DFT results

According to rev-vdW-DF2, one Ta atom replacing one Si atom 2.7 Å under the Si-terminated (011) face of IrSi (indexed with b < a < c) (remark: this method missed its lab check on pure metals; a whole plane shifted sideways, so it may depend on the slab's size; reference state: a whole plane shifted sideways, so it may depend on the slab's size) has a segregation energy relative to the equivalent site 4.5 Å below the surface (negative if this site is favored) of -0.37 eV.
According to HSE06 on r2SCAN geometries, Cd_Ga at the (10-10) IDB* inversion domain boundary in hexagonal GaN (No. 186) (in the q = -1 charge state) (remark: not checked against measurements) has a segregation energy at the site closest to the fault plane (negative = bound) of -0.051 eV.
According to RPBE on rescaled rev-vdW-DF2 geometries, Ti in place of one N atom in the top plane of the N-terminated ε-TaN(10-11) surface (titanium relaxes away from the ideal site) (remark: the same calculation in rev-vdW-DF2 missed its lab check on pure metals; magnetic, but relaxed without spin; reference state: metastable, as a structure with a displaced host atom lies over 1 eV lower) has a segregation energy relative to the equivalent site 4.8 Å below the surface (negative if this site is favored) of -5.46 eV.
At the r2SCAN (VASP) level, substitutional B on the Si site at the (4,4) quadruple Shockley stacking fault on the (0001) plane in hexagonal SiC (No. 186) (4H polytype, Zhdanov symbol read towards the Si-terminated face, charge state q = -1) (remark: not checked against measurements; uncertain by about 0.01 eV from the potential step across the fault) shows a segregation energy (on the site nearest the fault plane, negative if bound, from the bulk's hexagonal site, from the side of the polar fault on which the guest's energy is lower) of 0.130 eV and a segregation energy (on the lowest site near the fault, negative if bound, from the bulk's hexagonal site, from the side of the polar fault on which the guest's energy is lower) of 0.106 eV.